Calculated properties

- third transition state in the aqueous cleavage of the Ge-O bond of Ge(OH)F2-OGe(OH)3 (a cluster model of GeO2) by F⁻, 3 further explicit waters, etchant at 1 mol/L, associative path; at this point: 3 H transfers: B3LYP-D4/C-PCM Ge-O distance (bond to the leaving group) 1.914 Å, magnitude of the imaginary frequency 578 cm-1
- 4H-SiC [P63mc], Ta on Si's site, on the quasi-cubic site of Si, net spin 1 μB at charge 0 and 2 μB at charge -1: DFT-HSE06 (remark: such values missed their lab check) relaxation energy (charge 0, from the geometry of charge -1) 0.36 eV, Huang Rhys factor (charge 0, from the geometry of charge -1) 12, effective phonon energy (charge 0, along the 0/-1 configuration coordinate) 24 meV, relaxation energy (charge -1, from the geometry of charge 0) 0.33 eV, Huang Rhys factor (charge -1, from the geometry of charge 0) 11, effective phonon energy (charge -1, along the 0/-1 configuration coordinate) 22 meV
- corundum (Al₂O₃), hydrogen-carbon pair (Hᵢ–C_O), charge 0, spin 1/2, about C1 symmetry, nucleus: H with 1 C at 1.09 Å and 1 Al at 1.86 Å, part of the defect, 1.09 Å from the atom with the most spin: DFT-HSE06 isotropic ¹H hyperfine coupling a -23.1 MHz, axial ¹H hyperfine coupling b (A∥ = a + 2b) -17.6 MHz, net spin on the atom (in its Voronoi cell) 0.065 electrons, net s spin on the atom (in its PAW sphere) -0.005 electrons, net p spin on the atom (in its PAW sphere) 0.006 electrons
- α-cristobalite SiO₂(101) surface with 4.9 single silanol groups per nm², O atom (in C2H6InO3; bonded to C and O) of the adsorbed product of the step O-InMe2* + O3 → O-InMe(CH2-OOOH)* (earlier: InMe3 binds at O-H and loses Me as CH4), coverage 0.61 per nm²: HSE06 ΔSCF on r2SCAN+rVV10 geometries (remark: its lab check passed, but had no case like this; the product may have lower forms) core-level O 1s binding energy (from the vacuum level of the adsorbate-free surface, calibrated to one measured line) 539.30 eV, core-level O 1s binding-energy shift (relative to the substrate's own line) 1.35 eV